First-principles data

adsorbate-free Ru (0001) facet, C atom (bonded to 3 H and Si) of intact adsorbed SiMeCl3, coverage 0.99 per nm²
functional: r2SCAN ΔSCF on r2SCAN+rVV10 geometries
remark: not checked against measurements; at best metastable, as a reacted form is lower
core-level C 1s binding-energy shift (relative to C bonded to 3 H and Si in gaseous SiMeCl3, after adding the adsorbate-free surface's work function): -1.08 eV
initial-state part of the C 1s shift (relative to C bonded to 3 H and Si in gaseous SiMeCl3, after adding the adsorbate-free surface's work function): 1.05 eV
final-state (screening) part of the C 1s shift (relative to C bonded to 3 H and Si in gaseous SiMeCl3, after adding the adsorbate-free surface's work function): -2.13 eV

hydroxylated monoclinic HfO2(-111), with 2.3 terminal OH, 2.3 bridging OH and 2.3 H2O per nm², C atom (in C6H19HfN3; bonded to 3 H and N; C-N 1.47 Å; one of 2 alike) of reacted Hf(NMe2)4 (split into C6H19HfN3 (with H from the slab, on Hf and O) and C2H7N (with H from the slab, with no bond to the surface)), coverage 0.76 per nm²
functional: r2SCAN ΔSCF on r2SCAN+rVV10 geometries
remark: not checked against measurements; other products may be lower
C 1s core-level shift (CLS) vs. C bonded to 3 H and N in gas-phase TDMAH, averaged over 8 such atoms: 0.36 eV
initial-state C 1s binding energy shift vs. C bonded to 3 H and N in gas-phase Hf(NMe2)4, mean of 8 such atoms: 1.16 eV
screening (final-state) component of the C 1s XPS shift relative to the 8-atom average for C bonded to 3 H and N in free Hf[N(CH3)2]4 molecules: -0.80 eV

adsorbate-free W (110) facet, C atom (bonded to 2 H, C and Ga, and to W of the surface; one of 3 alike) of intact adsorbed GaEt3, coverage 0.88 per nm²
functional: PBEsol ΔSCF on r2SCAN+rVV10 geometries
remark: not checked against measurements; at best metastable, as a reacted form is lower
core-level C 1s binding-energy shift (relative to C bonded to 2 H, C and Ga in gaseous GaEt3, after adding the adsorbate-free surface's work function): -0.90 eV

hydroxylated alpha-phase Al<sub>2</sub>O<sub>3</sub> (0001) with 15.3 × 10¹⁴ bridging OH groups per cm², C atom (in C4H13AlNO; bonded to 3 H and N; one of 2 alike) of the adsorbed product of the step O-AlH2(NEtMe2)* + H2O → O-AlH(OH)(NEtMe2)* + H2 (earlier: AlH3(NEtMe2) binds at O-H and loses H as H2), coverage 0.73 per nm²
functional: r2SCAN ΔSCF on r2SCAN+rVV10 geometries
remark: not checked against measurements; the product may have lower forms
core-level C 1s binding-energy shift (relative to C bonded to 3 H and N in gaseous AlH3(NEtMe2)): -2.19 eV
initial-state part of the C 1s shift (relative to C bonded to 3 H and N in gaseous AlH3(NEtMe2)): -1.30 eV
final-state (screening) part of the C 1s shift (relative to C bonded to 3 H and N in gaseous AlH3(NEtMe2)): -0.89 eV